Computed values

| compound | symmetry | case | theory | result |
|---|---|---|---|---|
| orthorhombic CuGeZr | No. 62 | - | r²SCAN, from the Fermi surface | mean plasma frequency 3.14 eV |
| tetragonal Pt2SSe | No. 115 | temperature: 300 | Boltzmann equation in PET-MAD, on a structure that the potential relaxed and DFT didn't | share of the lattice thermal conductivity that is tunnelling between modes at 300 K by the Boltzmann equation in a learned potential 0.0 %; share of the heat-carrying phonons' scattering that is by four-phonon collisions at 300 K by the Boltzmann equation in a learned potential 7 %; free path beyond which half of the heat is carried at 300 K by the Boltzmann equation in a learned potential 214.2 nm |